Calculated properties

Task: estimate the optB88-vdW//rev-vdW-DF2 result for the reaction CH3CCH2* → CH3CCH* + H* on Co/Si-terminated CoSi(100) (remark: the same calculation in rev-vdW-DF2 missed its lab check).
Answer: E_a from the adsorbed reactant 1.23 eV

Task: estimate the a collision-limit estimate on PBE0-D3(BJ) result for the gas-phase reaction In(iBu)Cl2 → InCl2 + iBu (remark: not checked against measurements).
Answer: log10 of the upper limit to the high-pressure-limit rate constant (s⁻¹) at 200 °C -7.1, log10 of the upper limit to the high-pressure-limit rate constant (s⁻¹) at 300 °C -2.3 and log10 of the upper limit to the high-pressure-limit rate constant (s⁻¹) at 400 °C 1.0

Task: estimate the LDA on r²SCAN+rVV10 geometries result for a slab model of the orthorhombic Pbcn Hf₀.₅Zr₀.₅O₂ (010) surface (free-standing, 4 cation layers) (Miller indices referred to a 4.9 × 5.7 × 5.2 Å cell, alternating Hf and Zr planes, clean surface) (remark: not checked against measurements).
Answer: surface energy σ (mean of both faces) 1.50 J/m2, E − E(bulk monoclinic P21/c) 798.9 meV per cation, polymorph energy of the bulk from which the slab was cut, measured from the monoclinic (P21/c) bulk 194.4 meV per cation and absolute difference in E_vac between the top and bottom surfaces 0.15 eV

Task: estimate the HSE06-D3(BJ)//r²SCAN+rVV10 result for the reaction O-[C3H9Si]* + MoO2Cl2 → O-MoOCl2(O[C3H9Si])* at a full inhibitor layer of (dimethylamino)trimethylsilane (bound by SiMe3(NMe2) + H* → SiC3H9* + C2H7N; 2.5 per nm²) on a-HfO₂ with an OH site density of 6.7 sites/nm² (surface cell area 1.19 nm²) (remark: not checked against measurements; an unconfirmed saddle; one patch of a glass that a learned potential made).
Answer: energy of the transition state with respect to the separated reactants 0.36 eV and E_TS − E_IS, with the adsorbed state as initial state (IS) 1.79 eV

Q: What does transition-state theory on optB88-vdW//r²SCAN+rVV10 give for Mo(CO)6 adsorbed on a full inhibitor layer of butylphosphonic acid (bound by BuPO3H2 → PC4H10O3* + ½ H2; 5.4 per nm²) on bare tungsten(110) (surface cell area 1.48 nm²) (remark: not checked against measurements; with estimated vibrations)?
A: The Arrhenius activation energy of molecular desorption at 250 °C is 0.57 eV, the log10 k_des (k_des in s⁻¹) for desorption of the intact molecule at 150 °C is 9.6, the log10 k_des (k_des in s⁻¹) for desorption of the intact molecule at 250 °C is 10.9 and the log10 k_des (k_des in s⁻¹) for desorption of the intact molecule at 350 °C is 11.8.

Task: estimate the HSEsol result for lithium replacing gallium (LiGa) in monoclinic Ga₂O₃ (ground-state structure at each charge state q) (remark: the supercell may bias an open shell's anisotropy; not checked against measurements).
Answer: strain derivative of the formation energy in charge state 0 under tensile biaxial strain in the (001) plane -73 meV/% and strain derivative of the defect formation energy under uniaxial tension along [100], charge state 0 -47 meV/%

Task: estimate the transition-state theory on PBEsol result for a single H adatom on bare rutile TiO2(110) (remark: the same calculation in r2SCAN+rVV10 missed its lab check on barriers; depends on the slab's thickness; the prefactor is assumed, and may be tenfold off).
Answer: hopping rate per path in the easiest direction at 25 °C 0.00069 s⁻¹, hopping rate per path in the easiest direction at 100 °C 1.4 s⁻¹, hopping rate per path in the easiest direction at 250 °C 8800 s⁻¹ and hopping rate per path in the easiest direction at 400 °C 1.2e+06 s⁻¹

Task: estimate the scalar-relativistic CCSD(T) result for an isolated pair of neutral Ar and Cs atoms (lowest electronic state found, classical scattering by the repulsive part of the potential, by centre-of-mass energy) (remark: not checked against measurements).
Answer: diffusion cross-section Q⁽¹⁾ at E = 100 eV 5.32 Å², diffusion cross-section Q⁽¹⁾ at E = 300 eV 3.03 Å², diffusion cross-section Q⁽¹⁾ at E = 1000 eV 1.46 Å² and diffusion cross-section Q⁽¹⁾ at E = 3000 eV 0.704 Å²

Q: What does ωB97M-V//ωB97X-D3(BJ) give for the gas-phase dissociation TaEtCl3⁻ → TaCl3 + C2H5⁻ (remark: not checked against measurements; a ground state's spin is unsure; spin-contaminated)?
A: The fragmentation energy at 0 K is 4.33 eV.

Q: What does r²SCAN+rVV10 give for EtSH adsorbed on β-Si3N4(0001) with 6.0 NH2 and 6.0 NH per nm² (intact molecule, surface coverage 0.67 nm^-2)?
A: The distortion energy of the surface on adsorption is 0.01 eV, the energy cost of distorting the adsorbate from its free geometry to its adsorbed geometry is 0.00 eV, the interaction energy (E_int) of the distorted fragments, adsorbate and surface is -0.44 eV and the adsorption energy contribution from nonlocal vdW correlation is -0.23 eV.

Task: estimate the HSE06 on r²SCAN+rVV10 geometries result for antipolar orthorhombic (Pbca) HfO₂ doped with 25 cat.% Ce (cell and ions relaxed to zero stress, single Hf₂₄Ce₈O₆₄ SQS cell) (remark: not checked against measurements).
Answer: calculated band gap (counting any defect levels) 3.85 eV

Task: estimate the r²SCAN + transition-state theory with a kT/h prefactor result for a Si dangling bond (backed by two C and one N) near the interface of nitrided SiO2 on 4H-SiC(11-20) (0.6 Å into the 4H-SiC from interface 2, total charge +1, reaction: Si-H + H on an anion → bare Si + H2) (remark: one path at one site in one model; the same calculation in HSE06 missed its lab check).
Answer: base-10 logarithm of the reverse rate constant (s⁻¹) including zero-point energy at 125 °C 9.3 and base-10 logarithm of the reverse rate constant (s⁻¹) including zero-point energy at 400 °C 11.0

Task: estimate the r²SCAN+rVV10//rev-vdW-DF2 result for breakdown of SiF₂CH₃ already adsorbed on ruthenium (0001) into CH₃* and SiF₂* (remark: not checked against measurements).
Answer: reaction energy relative to isolated adsorbed species, without coadsorbate interactions -0.35 eV

Q: What does ωB97M-V/C-PCM//B3LYP-D4 give for the aqueous-phase reaction of two molecules of HF with the Si model cluster Si(SiH₃)F₂-SiH₃ that breaks the Si–Si bond (associative mechanism, 3 additional explicit waters, preformed etchant complex at 1 mol/L) (remark: this method missed its lab check; the change with temperature is unreliable)?
A: The log10 of the reaction rate per bond in 1/s from the Eyring equation at 80 °C with the preassociated etchant complex at 1 M is -4.3.

Task: estimate the r²SCAN-D4//PBE0-D3(BJ) result for the gas-phase reaction BH2(NEtMe) → BH2(NHMe) + C2H4 (remark: not checked against measurements).
Answer: enthalpy of activation at 298 K (one step) 340.3 kJ mol⁻¹

Q: What does transition-state theory on PBE0-D3(BJ) give for the gas-phase reaction InH2Ph → InH + C6H6 (remark: not checked against measurements)?
A: The log10 k∞ (s⁻¹) at 200 °C is -10.7, the log10 k∞ (s⁻¹) at 300 °C is -6.5 and the log10 k∞ (s⁻¹) at 400 °C is -3.5.

Task: estimate the r²SCAN+rVV10 result for Ca_Ba at the 180° domain wall parallel to (100) in the tetragonal phase of BaTiO₃ (a and b locked to those of SrTiO₃, defect with q = 0 at (0, 0, 0) (non-polar parent cell, fractional), A_wall = 65 Å² per defect, flat-wall switching path) (remark: not checked against measurements; the defect partly reverses its neighbours).
Answer: easier-direction activation barrier for a domain-wall step across the defect 0.237 eV, activation energy of the single wall step that crosses the defect, taken in the harder direction 0.400 eV, E_a for domain-wall motion past the defect (overall, easy direction) 0.401 eV and overall migration barrier of the domain wall past the defect in the harder direction 0.401 eV

Q: What does PBEsol on rescaled r²SCAN geometries give for a self-supporting film (orientation (100), thickness 0.19 nm) of Ir [Fm3̄m] (thickness 1 ML, temperature 300 K, current direction [011]) (remark: not checked against measurements; the relaxation wasn't fully converged; functionals differ widely on its moments)?
A: The width-normalized ballistic conductance is 11.0 G₀/nm, the ballistic conductance normalised to cross-sectional area is 4.45 ×10¹⁵ S/m², the per-area ballistic conductance ratio (G/A)/(G/A)_bulk is 2.18, the conductivity ratio σ/σ_bulk assuming equal, constant relaxation times is 1.83 and the ratio of majority-spin to total ballistic conductance is 45 %.

Task: estimate the LAK on r²SCAN geometries result for an O atom (bonded to 2 In and 2 Zn; 2.98 Å from the defect) at an O vacancy holding two H (charge +2; as one H on metal and a hydroxyl; the missing O was bonded to 2 In, 1 Ga and 1 Zn; nearest metals Ga at 1.9 Å, In at 2.2 Å, In at 2.6 Å, Zn at 2.6 Å and Zn at 3.5 Å) in amorphous InGaZnO4 of low density (4.75 g/cm³) (remark: such values missed their lab check; a learned potential made the glass).
Answer: electric quadrupole coupling constant C_Q of the O-17 nucleus -2.00 MHz

Q: What does transition-state theory on r²SCAN-D4//PBE0-D3(BJ) give for the gas-phase reaction Se(OMe)2 + NH3 → Se(NH2)(OMe) + MeOH (remark: not checked against measurements; the barrier from the reactants' complex may be much higher)?
A: The common logarithm of the pseudo-unimolecular rate constant in s⁻¹ at 200 °C with the co-reactant at 100 Pa is -10.2, the common logarithm of the pseudo-unimolecular rate constant in s⁻¹ at 300 °C with the co-reactant at 100 Pa is -8.0 and the common logarithm of the pseudo-unimolecular rate constant in s⁻¹ at 400 °C with the co-reactant at 100 Pa is -6.4.

Q: What does r²SCAN ΔSCF on r²SCAN+rVV10 geometries give for a surface Ti atom (bonded to 5 N, and to S of the adsorbate; 0.1 Å below the adsorbate-free surface's top heavy atom) beside intact adsorbed EtSH on clean TiN(100) (surface coverage 0.86 nm⁻²) (remark: its lab check passed, but had no case like this; its calibration, in a metal, may not carry over)?
A: The Ti 2p3/2 binding energy (referenced to the Fermi level, calibrated to one measured line) is 454.81 eV.

Task: estimate the HSE06 on r²SCAN geometries result for a Zn atom (bonded to 4 O; 2.51 Å from the defect) at interstitial H (charge +1; as a hydroxyl; nearest metals Zn at 2.2 Å, Zn at 2.5 Å, In at 2.6 Å, In at 2.8 Å and In at 2.8 Å) in amorphous 1:1:2 indium-gallium-zinc oxide (remark: such values missed their lab check; a learned potential made the glass).
Answer: QCC C_Q for Zn-67 -30.1 MHz

Task: estimate the ωB97X-D3(BJ) result for gaseous Ga(CH2Ph)Cl2⁺ (doublet, cation of: (benzyl)dichlorogallium).
Answer: ZPE 3.305 eV

Q: What does HISS give for a copper substitutional (CuSi) in Si (total magnetic moment 0 μB for q = -1 and 1 μB for q = -2) (remark: the spin is unsure; a lower electronic state was found; such values missed their lab check)?
A: The full width at half maximum of the emission band at 0 K for electron capture at charge -1 is 0.10 eV.